Simulation summary

We ran GAM on an Y5Au4Al(110) slab in P4/mmm (10.1 Å film) (remark: doubtful) and found that its N(E) within ~0.2 eV of E_F is 1.008 states/eV per atom. When a (001)-oriented slab of Fe2Ir5Ni2 (about 11 Å thick (on the ordered crystal's own axes), with Ru for the outermost Fe) is calculated with HSE06 hybrid DFT (remark: doubtful), the work function φ is 5.18 eV.